Crystal  Space group  Functional  Result
Nd2CuZn  Pm-3m  r2SCAN meta-GGA  ΔH$_{f}$ -0.23 eV per atom
orthorhombic Mn$_{2}$O$_{3}$(OH)  #31  r2SCAN+rVV10  magnetic moment 0.05 μB/atom
rhombohedral TbMg$_{9}$  #166  DFT (PBE)  shear modulus of elasticity 13 GPa; tensile modulus 35 GPa
calcite-type CrBO$_{3}$  -  r2SCAN meta-GGA  mass per unit volume 4.25 g/cm^3; energy relative to competing phases -35 meV per atom; cohesive energy per atom 6.16 eV per atom
SrNiSi2  Cmcm  r2SCAN meta-GGA  calculated energy gap 0.00 eV
tetragonal CsMnS$_{2}$  #122  r2SCAN+rVV10  ΔH$_{f}$ -1.12 eV per atom
hexagonal Gd$_{3}$CoGa$_{5}$  #189  r2SCAN meta-GGA  mass per unit volume 8.03 g/cm^3; energy relative to competing phases 28 meV per atom; cohesive energy per atom 4.07 eV per atom; Fermi-level density of states 0.43 per eV per atom
orthorhombic ScMnCo$_{2}$Si$_{2}$  #31  r2SCAN meta-GGA  mass per unit volume 5.68 g/cm^3; energy relative to competing phases 40 meV per atom; cohesive energy per atom 4.92 eV per atom; Fermi-level density of states 0.34 per eV per atom